With r2SCAN, we obtain for MgYAu4Zn2(11-20) (R-3m, #166) (4.5 Å thick layer) (remark: doubtful) a DOS within ~0.2 eV of E_F of 0.485 states/eV per atom.